First-principles data

When a V_P⁰ center in Ni7GaP2 (#139) (50-atom cell, μ_i = μ_i(pure element)) is calculated with DFT-HSE06 (remark: doubtful: it includes the strain energy of another functional's geometry), the E_f is 3.51 eV.
When a V_Se⁰ center (site 5 of 5) in ordered W0.4Mo0.6SSe (#8) (30-atom cell, μ_i = μ_i(pure element)) is calculated with r2SCAN+D3(BJ), the E_f is 2.90 eV.
We ran MS-PBEl on a neutral In vacancy (site 1 of 4) in In4Ga3AlP8 (Pm) (32-atom cell, from the pure elements) (remark: doubtful: it includes the strain energy of another functional's geometry) and found that its E_f is 3.71 eV.
We ran DFT-HSE06 on a (101)-oriented BaMn2Bi2 surface (#139) (slab thickness = 12.9 Å) (remark: not the ground state) and found that its N(E) within ~0.2 eV of E_F is 0.216 states/eV per atom, its electron spin polarization in an energy window around E_F is 17.49 % and its maximum site-projected spin moment is 4.317 Bohr magnetons.
When BaAlSiF (#129) is calculated with DFT-PBEsol, the bulk elastic modulus is 54 GPa.
We ran DFT-HSE06 on Rb4CaCdSn2 (#12) (remark: doubtful: the gap is so narrow that the bands may be crossed or inverted) and found that its calculated energy band gap is 0.06 eV.
We ran r2SCAN+rVV10 on a neutral B interstitial in Mg3Ni4P4 (C2/m) (33-atom cell) and found that its N(E) within ~0.4 eV of E_F is 0.369 states/eV per atom.
When L21 TaNi2Al is calculated with r2SCAN+rVV10, the formation enthalpy is -0.47 eV/atom.